Simulation summary

[AM05] Mo4Pd3Pt5 (space group C2) (remark: doubtful: it includes the strain energy of another functional's geometry): formation energy referenced to the Immm phases of MoPt2 and MoPd2 = -16.50 meV atom⁻¹
[DFT (LDA)] HCdOF (space group Pmn21), (010) surface, 11.0 Å film: γ_surf = 0.48 J/m2
[DFT-PBEsol] SnZrBr6(11-20) surface (space group R-3), 6.8 Å thick film: electron affinity = 4.20 eV
[PBEsol+DMFT] La2MnIr4As3 (space group C222) (remark: not the ground state): largest paramagnetic-state d-shell local moment at long times = 3.461 μ_B, largest instantaneous d-shell magnetic moment = 3.642 μ_B